| Formula | Case | Method | Remark | Log10 of the net rate per site in s⁻¹, ignoring competing reactions (150 °C) | Log10 of the net rate per site in s⁻¹, ignoring competing reactions (250 °C) | Log10 of the net rate per site in s⁻¹, ignoring competing reactions (350 °C) | Log10 of the net rate per site in s⁻¹, ignoring competing reactions (450 °C) |
|---|---|---|---|---|---|---|---|
| methylated a-SiO2 slab modeling SiOCH, bearing 2.8 Si-CH3 groups and 1.4 OH groups per nm² | reaction BuNH2 → C4H10N* + H* (by N-H scission, opening one of the surface's Si-O bonds; BuNH2 = butylamine), 1.45 nm² cell, gas at 10 Pa | transition-state theory on rev-vdW-DF2//r²SCAN+rVV10 | this method missed its lab check on sticking probabilities; a lower path may exist; one patch of a glass that a learned potential made; the product can fall back, so it assumes a further step that takes 1 s; the slab may have a lower form; with estimated vibrations | -9.2 | -10.2 | -10.8 | -11.3 |